Computed values

At the r2SCAN level, a (121) slab of perovskite calcium ferrate(IV) (Pnma, No. 62) shows a r2SCAN energy change on adsorption of H$_2$ without dissociation of -0.09 eV. According to r2SCAN+D4, P3 Tb4 (R$\bar{3}$m, No. 166) has a G-modulus of 42 GPa and a tensile modulus of 106 GPa.